Calculations on Mn solute at the Σ5(310)[001] STGB in bcc Mo (one solute atom per 0.78 nm²) with PBEsol (remark: the same calculation in r2SCAN missed its lab check) yield a minimum segregation energy over all sites, relative to a substitutional site in bulk Mo (negative if bound) of -0.32 eV.